Simulation summary

| Compound | Case | Functional | Remark | Metal–dielectric conduction band offset (CBO) relative to E_F [eV] |
|---|---|---|---|---|
| amorphous Al₂O₃ between (001)-oriented TaN electrodes | interface 1 | DFT (r2SCAN) | one small model of the interface; the same calculation in HSE06 failed its lab check | 0.44 |
| a stack of amorphous Ta2O5 between TiN(001) electrodes | interface 1 | DFT (r2SCAN) | one small model of the interface; the same calculation in HSE06 failed its lab check | 0.38 |
| MIM capacitor stack with an amorphous HfO₂ dielectric, W(110) electrodes and 6.2 added O atoms per nm² | interface 1 | hybrid DFT (HSE06) | one small model of the interface; this method failed its lab check | 1.44 |
| MIM capacitor stack with an amorphous Al₂O₃ dielectric, W(110) electrodes and 6.2 added O atoms per nm² | interface 1 | hybrid DFT (HSE06) | one small model of the interface; this method failed its lab check | 1.41 |
| MIM capacitor stack with an amorphous Al₂O₃ dielectric, Mo(110) electrodes and 6.2 added O atoms per nm² | interface 2 | LAK | one small model of the interface; the same calculation in HSE06 failed its lab check | 1.44 |
| a stack of amorphous Al2O3 between Pt(111) electrodes | interface 1 | LAK | one small model of the interface; run without spin; the same calculation in HSE06 failed its lab check | 2.68 |
| stack of monoclinic HfO2(010) between Mo(110) electrodes with 5.6 more O per nm² | interface 2 | DFT (r2SCAN) | one small model of the interface; the same calculation in HSE06 failed its lab check | 1.21 |
| stack of monoclinic HfO2(001) between TaN(001) electrodes | interface 2 | hybrid DFT (HSE06) | one small model of the interface; this method failed its lab check | 0.71 |
| stack of monoclinic ZrO2(010) between TiN(001) electrodes with 5.5 more O per nm² | interface 2 | hybrid DFT (HSE06) | one small model of the interface; this method failed its lab check | 1.81 |
| stack of orthorhombic Hf0.5Zr0.5O2 between TiN(111) electrodes | interface 1 | DFT (r2SCAN) | one small model of the interface; the same calculation in HSE06 failed its lab check | 0.49 |
| stack of orthorhombic Hf0.5Zr0.5O2 between W(001) electrodes with 6.0 more O per nm² | interface 2 | DFT-PBEsol | one small model of the interface; the same calculation in HSE06 failed its lab check | 1.40 |
| a stack of amorphous Al2O3 between TiN(001) electrodes with 5.2 more O per nm² | interface 2 | DFT (r2SCAN) | one small model of the interface; the same calculation in HSE06 failed its lab check | 1.98 |
| a-Al₂O₃ sandwiched between two Ru(0001) electrodes | interface 1 | LAK | one small model of the interface; the same calculation in HSE06 failed its lab check | 2.05 |
| stack of monoclinic HfO2(001) between TiN(111) electrodes | interface 2 | hybrid DFT (HSE06) | one small model of the interface; this method failed its lab check | 1.21 |
| MIM capacitor stack with an amorphous SiO₂ dielectric, Mo(110) electrodes and 1.8 added O atoms per nm² | interface 1 | DFT-PBEsol | one small model of the interface; the same calculation in HSE06 failed its lab check | 2.35 |
| a-HfO₂ sandwiched between two Pt(111) electrodes | interface 2 | DFT (r2SCAN) | one small model of the interface; the same calculation in HSE06 failed its lab check | 2.88 |